GFN1-xTB (tight binding) run on Ge5Si (space group P3m1), +1.6% uniaxial strain along [0001] finished: mean atomic volume = 24.1 Å³/atom
HSE06+D3(BJ) run on LaSc₂H₃At₆ (space group Cm), with the lattice vectors of LaSc₂F₃At₆ (remark: without LO-TO splitting) finished: highest phonon wavenumber at q = 0 (without LO–TO splitting) = 940 cm⁻¹
TASK run on AgBS₂ (space group I4̄2d) finished: calculated electronic band gap = 2.88 eV
DFT-PBEsol run on Ba2Mg2As2O (space group P63/mmc) finished: C13 = 27.62 GPa, C33 = 81.87 GPa, C44 = 40.29 GPa, Poisson's ratio ν_H in the Hill approximation = 0.252, polycrystalline longitudinal sound velocity = 4.450 km/s, S-wave velocity of the polycrystalline material = 2.564 km/s
hybrid DFT (HSE06) run on Zr₂Zn (space group I4/mmm) finished: ΔE_f = -0.20 eV per atom
DFT (r2SCAN) run on MgZn₃Zr₄Rh₄ (space group I4mm) finished: mean atomic volume = 16.7 Å³/atom
HSE06+D3(BJ) run on Zr₃S₅Se (space group Cm) finished: calculated electronic band gap = 1.20 eV
DFT (r2SCAN) run on Sn2GeSiO8 (space group C2/m) finished: static k value = 12.6
DFT (r2SCAN) run on InAlP2 (space group Pmm2) finished: lowest Γ-point phonon frequency excluding acoustic modes (imaginary reported as negative) = 55.55 cm⁻¹, average κ_L at 300 K = 27.77 W/m·K, directionally averaged lattice thermal conductivity at 300 K without isotope scattering = 27.84 W/m·K
hybrid DFT (HSE06) run on CuAs (space group P3̄m1) finished: density of electronic states g(E) within roughly 0.2 eV on either side of the Fermi level = 0.315 states/eV per atom, mean Fermi speed = 8.931 10⁵ m/s
DFT (LDA) run on VWSe₃Te (space group P3m1) finished: ΔE_f = -0.55 eV per atom
rVV10 run on AsSI (space group C2/m) finished: mean atomic volume = 28.5 Å³/atom